Calculated properties

Sn3Ta2O6 (P6_3/mcm) by r²SCAN+rVV10 => heat of formation -2.1 eV/atom
Hf3B4N (R-3m) by r2SCAN => heat of formation -1.2 eV/atom
LiRu7Rh4 (P-6m2) by r2SCAN => heat of formation 0.0 eV/atom
silicon(IV) oxide (SiO2) (I-42d) by r2SCAN => heat of formation -3.0 eV/atom; vs measured: SiO2 (phase not stated): formation enthalpy = -911 kJ/mol (298 K, crystalline)
Hg2GeTe4 (P2_12_12_1) by r²SCAN+rVV10 => heat of formation -0.1 eV/atom
BF3 (Cmcm) by HSE06+D3 => heat of formation -2.9 eV/atom
RbTlMn3Te4 (Pbam) by r²SCAN+rVV10 => heat of formation -0.7 eV/atom
CoSbSe (P2_13) by r2SCAN => heat of formation -0.3 eV/atom